Co2Na2K4O5 (space group #136) by PBE+U -> maximum spin magnetic moment on a single atom 2.530 μ_B